{"compound": "amorphous Zn2SiO4", "system": "reaction Si-O + H2 → Si-H + H-O of one molecule with one Si-O bond, at one 1.6 Å bond picked as typical, with the attacked Si bonded to 4 O, and the leaving O to 1 Si and 2 Zn at angles of 96° and 149° to the bond", "method": "PBE0-D3(BJ) on r2SCAN+rVV10 geometries", "remark": "the same calculation in r2SCAN+rVV10 missed its lab check on reaction energies; a learned potential made the glass; other bonds change too; the search is unsure in glasses with a metal; reducing the cations instead may be far more favourable; the attacked bond doesn't fully break", "reaction energy ΔE referenced to the isolated molecule and the bare glass, negative if favorable [eV]": 0.98}
{"compound": "dissociation of adsorbed CH3CH2CH2 into adsorbed CH3CHCH2 and H on Mo/Si-terminated tetragonal MoSi2(110)", "method": "rev-vdW-DF2", "remark": "not checked against measurements", "reaction energy for separately adsorbed reactants and products [eV]": -0.05}
{"compound": "scission of surface-bound Co(CO)2(NO) into surface-bound Co(CO)(NO) and CO on the Co/Si termination of CoSi2(110)", "method": "r2SCAN+rVV10//rev-vdW-DF2", "remark": "this method puts whole depositions too far uphill", "reaction energy for separately adsorbed reactants and products [eV]": -0.52}
{"compound": "Si0.5Ge0.5(100)-(2×1), with one H on each dimer atom", "system": "etch step (*Ge)2(*SiH)Ge• + FNO(g) → (*Ge)2(*SiH)GeF + NO(g) (the dangling bond taking F from FNO), 1.22 nm² cell", "method": "RPBE//r2SCAN+rVV10", "remark": "not checked against measurements; one random arrangement of the alloy", "reaction energy ΔE_r (free reactants to adsorbed products, desorption excluded) [eV]": -1.43}